First-principles data

At the HSE06 level, MgTbNi [No. 63] shows a computed band gap of 0.00 eV.
At the HSE06 level, a (110)-oriented film of PdAu8 (about 12 Å thick ({100} on the underlying cubic axes)) shows a computed band gap of 0.00 eV.